DFT results

[HISS + transition-state theory with r2SCAN prefactors] O interstitial in an amorphous Ga-Zn mixed oxide (Ga:Zn = 1:2 by moles of metal), mean over sites (remark: a learned potential made the glass; not checked against measurements; it may sooner change its charge at most sites; a lower hop is often missed): log₁₀ of the minimum-barrier O–O bond-hopping rate to another pair of O (per s), charge 0, at 100 °C = -11.7, log₁₀ of the minimum-barrier O–O bond-hopping rate to another pair of O (per s), charge 0, at 250 °C = -4.6, log₁₀ of the minimum-barrier O–O bond-hopping rate to another pair of O (per s), charge 0, at 400 °C = -0.6